Computed values

- OSG (SiCOH) with two methyl groups per three Si atoms (modeled as Si27C18O45H54), reaction Si-O + HCl → Si-Cl + H-O of one molecule with one Si-O bond, final state, one representative site with initial d(Si–O) = 1.62 Å and ∠Si–O–Si = 145°, attacked Si neighbors 4 O, leaving O neighbors 2 Si: r2SCAN+rVV10 (remark: the glass is a bond-switching model) d(Si–O) between the attacked and leaving atoms 3.45 Å, Si–Cl distance (attacked atom to the molecule's Cl) 2.07 Å, distance d(Cl–H) between the molecule's Cl and the H being transferred 2.21 Å, leaving O–transferred H separation 0.97 Å
- polar orthorhombic (Pca21) ZrO2 with Ce on 6.25% of the cation sites, (001) film, -1% biaxial strain, one Zr30Ce2O64 SQS: r2SCAN+rVV10 (remark: not checked against measurements) mean strain-clamped static permittivity, electronic plus ionic 25.4, low-frequency dielectric constant along the growth direction at constant strain 28.2, ε∞ (mean) 5.19, static dielectric tensor component ε11 at fixed strain, with 1 along the long axis a 21.6, constant-strain static dielectric constant, b-axis component 26.4, ε33^S (static, polar axis c) 28.2
- Mo(N(CH3)2)4 adsorbed on Mo(110) precovered with 14.3 Si per nm², periodic surface cell of 1.75 square nanometres: rev-vdW-DF2 (remark: includes a transfer of charge that depends on the cell, and is probably overstated) net charge of the adsorbed species by Bader analysis 0.48 e, adsorption-induced work function shift Δφ -1.64 eV, harmonic ν_max of the adsorbate 3015 cm⁻¹
- gas-phase dissociation HfCp(NH2)2 → HfCp(NH2) + NH2: ωB97M-V//ωB97X-D3(BJ) (remark: not checked against measurements; spin-contaminated) D_0 4.34 eV
- amorphous InGaZnO4 (cooled at 270 K/ps), Zn atom (neighbours O at 1.87, 2.10, 2.21 and 2.30 Å; H at 1.67 Å; nearest metal Zn at 2.62 Å; 1.67 Å from the defect) at interstitial H (charge -1; as H on metal; nearest metals Zn at 1.7 Å, Zn at 1.7 Å, Zn at 2.4 Å, Zn at 2.5 Å and Zn at 3.0 Å): LAK ΔSCF on r2SCAN geometries (remark: not checked against measurements; a learned potential made the glass; usually not the lowest form at this charge; without the cell's charged background, about 0.2 eV higher per unit of positive charge) Zn 2p core-level binding energy shift relative to the Zn average in the defect-free film -0.16 eV
- hafnon (hafnium(IV) silicate), Ge at the Si position (GeSi): r2SCAN meta-GGA (remark: this charge state isn't settled) dNN(Ge–O) at q = +1 1.72 Å, germanium displacement from the lattice site in the +1 charge state 0.14 Å
- diamond cubic elemental silicon (Fd-3m), C–F defect pair (C_i–F_i), charge 0, spin 1/2, about Cs symmetry, nucleus: Si with 1 C at 1.87 Å and 3 Si at 2.32 to 2.47 Å, 1.87 Å from the atom with the most spin: PBEsol on HSE06 geometries (remark: sensitive to the k-mesh) net unpaired spin inside the atomic Voronoi polyhedron 0.021 electrons
- aqueous oxidation of the Si-Si bond of SiH2(OH)-SiH2PH2 (a cluster model of phosphorus-doped silicon) by H2O2, 3 additional explicit water molecules, 1 M etchant, stepwise oxidation: r2SCAN-D4/SMD//B3LYP-D4 (remark: this method missed its lab check; the change with temperature is unreliable) log10 of the Eyring rate constant per bond (s⁻¹) at 80 °C and 1 M etchant 1.2
- In-doped m-HfO2 (P21/c), 6.25 cat% In, with 1.56% compensating O vacancies, 0 GPa, Hf30In2O63 quasirandom supercell, single configuration: HSE06 hybrid DFT (remark: not checked against measurements) shortest cell edge in the pseudocubic setting 5.138 Å, bpc (apc ≤ bpc ≤ cpc) 5.174 Å, long-axis lattice parameter of the pseudocubic cell 5.311 Å
- amorphous oxide of In and Zn in the atomic ratio 1:5, Zn atom (bonded to 4 O at 1.91 to 2.12 Å), non-defective cell, melt-quench realization 2: r2SCAN with semicore states (remark: such values missed their lab check; a learned potential made the glass) ⁶⁷Zn quadrupole coupling constant (C_Q) 26.4 MHz
- the Σ3 (111)[1-10] symmetric tilt grain boundary (coherent twin) in fcc Cu: r2SCAN meta-GGA (remark: this method missed its lab check) GB energy 0.024 J/m², interfacial excess volume per unit area 0.00 Å
- SiHOC(CH3)(CHC(CH3)(O))* on Ru(10-11): optB88-vdW//rev-vdW-DF2 (remark: the same calculation in rev-vdW-DF2 missed its lab check; some starts fell apart, so it may be short-lived) formation energy w.r.t. CH4(g) + H2O(g) + SiH4(g) + H2(g) 1.58 eV
- gas-phase dissociative ionization e⁻ + MeSH → SMe + H⁺ + 2 e⁻, parent molecule: methanethiol: B2GP-PLYP-D3(BJ)//ωB97X-D3(BJ) (remark: not checked against measurements) 0 K thermochemical threshold energy 17.13 eV
- Ga2O3 (amorphous), O atom (bonded to 3 Ga; 2.40 Å from the defect) (the higher in shift of 2 such) at an O vacancy holding two H (charge 0; as two H on metals; the missing O was bonded to 4 Ga; nearest metals Ga at 1.8 Å, Ga at 2.1 Å, Ga at 2.2 Å, Ga at 2.3 Å and Ga at 3.2 Å): r2SCAN meta-GGA (remark: not checked against measurements; a learned potential made the glass; with the core hole its sign may differ) initial-state ΔBE(O 1s) vs. the O mean in the defect-free film 0.10 eV, O 1s BE shift (initial state only, same atom, defective minus pristine) 0.38 eV
- 7-layer stack of BN in Ab Bc Ca Ab Bc Ca Ab stacking, registry given bottom first, anions in caps: rev-vdW-DF2 with spin-orbit coupling (remark: not checked against measurements) layer-resolved CBM weight (layer 4, numbered bottom to top) 7 %, layer-resolved CBM weight (layer 5, numbered bottom to top) 21 %, layer-resolved CBM weight (layer 6, numbered bottom to top) 39 %, layer-resolved CBM weight (layer 7, numbered bottom to top) 32 %
- free pair of neutral manganese and zinc atoms, μ < 0 if Zn is δ−, lowest-energy electronic solution found: scalar-relativistic r2SCAN dipole moment μ at an interatomic distance of 1.2 Å -3.70 D, dipole moment μ at an interatomic distance of 1.3 Å -3.13 D, dipole moment μ at an interatomic distance of 1.4 Å -3.14 D, dipole moment μ at an interatomic distance of 1.5 Å -3.04 D, dipole moment μ at an interatomic distance of 1.6 Å -0.59 D, dipole moment μ at an interatomic distance of 1.8 Å -0.68 D
- NF3 adsorbed on dried amorphous SiO2, with strained, exposed Si and 1.4 free OH per nm², coverage 0.69 per nm², intact: RPBE-D3//r2SCAN+rVV10 (remark: the same calculation in r2SCAN+rVV10 missed its lab check; one small patch, and a learned potential made the glass; the surface is metastable, as it has a lower form; at best metastable, as a reacted form is lower in r2SCAN+rVV10) E_ads (negative for stable adsorption) -0.11 eV
- amorphous phase of TiO2, reaction Ti-O + NH3 → Ti-NH2 + H-O of one molecule with one Ti-O bond, one representative bond, d(Ti–O) = 2.02 Å, forming ∠Ti–O–Ti = 109° and 129°, attacked Ti bound to 6 O, leaving O to 3 Ti: r2SCAN+rVV10 (remark: this method missed its lab check on reaction energies; a learned potential made the glass; other bonds change too; the search is unsure in glasses with a metal; the attacked bond doesn't fully break) Gibbs free energy of reaction at 25 °C with each gas at 1 bar 2.02 eV, Gibbs free energy of reaction at 400 °C with each gas at 1 bar 2.68 eV, Gibbs free energy of reaction at 900 °C with each gas at 1 bar 3.52 eV
- gas-phase dissociative ionization e⁻ + AlH2(OiPr) → AlH2⁺ + OiPr + 2 e⁻: B2GP-PLYP-D3(BJ)//ωB97X-D3(BJ) (remark: not checked against measurements) 0 K thermochemical threshold energy 12.10 eV
- Si–Si bond-breaking reaction of Si(SiH3)F2-SiH3, a cluster model for silicon, with HF plus HCl in water, microsolvated by 3 additional H2O, c(preassociated etchant) = 1 mol/L, associative path: ωB97M-V/SMD//B3LYP-D4 (remark: this method missed its lab check) ΔG‡ component at 25 °C from the electronic energy in vacuum 140.2 kJ/mol, continuum solvation contribution to ΔG‡ at 25 °C -103.4 kJ/mol, zero-point energy contribution to the Gibbs free energy of activation at 25 °C 14.4 kJ/mol, thermal enthalpy contribution to the Gibbs free energy of activation at 25 °C 0.7 kJ/mol, entropy term (-TΔS) of the free energy barrier at 25 °C 53.0 kJ/mol
- polar orthorhombic (Pca21) Hf0.5Zr0.5O2 with Ce on 6.25% of the cation sites, zero external stress, single Hf15Zr15Ce2O64 SQS cell, lowest-lying free (unconstrained) switching path found, 32-f.u. cell: DFT (PBEsol) (remark: not checked against measurements; its saddle is one of uniform reversal) polarization reversal barrier 45.5 meV per formula unit
- H interstitial in an electrode/dielectric/electrode stack of (010)-oriented monoclinic HfO2 between Pt(111), interface 1, 3.8 Å on the electrode side, density per area 9.4×10¹³ cm⁻²: DFT (PBEsol) (remark: one site in one model; only metastable here) Bader effective charge of the H atom (negative = electrons gained) 0.00 e
- SiMe3Cl adsorbed on bare CoSi2(111), ending in a Si-Co-Si trilayer, coverage 0.91 × 10¹⁴ cm⁻², molecular state: r2SCAN+rVV10 (remark: not checked against measurements) E_ads (negative for stable adsorption) -0.42 eV
- clean Ir(111), C atom (bonded to 3 H and C; C-C 1.52 Å) of intact adsorbed Ru(EtCp)2, surface coverage 0.98 nm⁻²: RPBE ΔSCF on r2SCAN+rVV10 geometries (remark: not checked against measurements; partly dissociated, with a bond stretched by over 18%; at best metastable, as a reacted form is lower; the hole is probably overscreened in this small cell) core-level C 1s binding-energy shift (relative to C bonded to 3 H and C in gaseous Ru(EtCp)2, after adding the adsorbate-free surface's work function) -0.16 eV